DFT results

| Compound | Symmetry | Case | Theory | Mean atomic volume [Å³ per atom] |
|---|---|---|---|---|
| Ca2STe | P4/mmm | - | WC | 27.2 |
| orthorhombic W2SiC | #44 | - | HISS | 12.5 |
| cubic BiCdNa | #216 | - | r²SCAN+D3(BJ) | 29.1 |
| tetragonal GeSi7 | #115 | (001) in-plane biaxial strain of +3% | Tersoff (force field) | 20.9 |
| Mn2Ge | P63/mmc | -0.5% biaxial strain in the (0001) plane | GGA-PBEsol | 12.0 |
| CeHI2 | P63/mmc | - | DFT-LDA | 26.6 |
| cubic AgAuYMg | #216 | - | PET-OMAD-S (machine-learned potential) | 20.1 |
| W5Cu | P4/mmm | - | r²SCAN | 15.2 |
| SrCaMgS3 | C2/c | - | GGA-PBEsol | 22.2 |
| monoclinic Mg10ZrHf | #12 | - | HSE | 22.2 |
| orthorhombic Ti2SiGe | #47 | - | HSE | 15.2 |
| MoMnFeAl | P4mm | +1.2% biaxial strain in the (100) plane | GGA-PBEsol | 12.4 |
| tetragonal NiPt2W | #123 | - | r²SCAN | 14.3 |
| monoclinic Zn2Hg2Se3Te | #8 | (001) in-plane biaxial strain of +2.4% | BEEF-vdW | 29.9 |
| GaAl2As3 | Imm2 | at 1 GPa | GFN1-xTB (tight binding) | 22.1 |
| tetragonal ZnPb6Se7 | #139 | - | SevenNet-0 (machine-learned potential) | 29.1 |
| tetragonal GaZn2AuLa | #107 | - | r²SCAN | 20.2 |
| tetragonal AlMo2Ti3 | #123 | - | GGA-PBEsol | 15.6 |
| La3CAs | Pm-3m | - | r²SCAN | 26.6 |
| tetragonal LiAu3La4 | #123 | - | PET-OMat-S (machine-learned potential) | 27.9 |
| trigonal Ca2H2O2ClBr | #156 | - | HSE | 16.9 |
| Sc3SiC | Pm-3m | - | MS-B86bl | 17.7 |
| hexagonal BiSnCu | #186 | - | GGA-PBEsol | 23.9 |
| orthorhombic ZnAuCsTe2 | #67 | - | DFT-LDA | 31.8 |